Simulation summary

1. Mo4Ag [P-1]: r2SCAN computed E_gap 0.00 eV
2. alpha-CaF2, under uniaxial strain of -0.75% in the [111] direction: HSE06 computed E_gap 9.42 eV [expt.: unstrained CaF2 (Fm-3m): band gap 12.0 eV (approximate value)]
3. RbZnP [P4/nmm]: Hartree-Fock computed E_gap 6.57 eV
4. MnPd2Pt [P4/mmm]: HSE06 computed E_gap 0.00 eV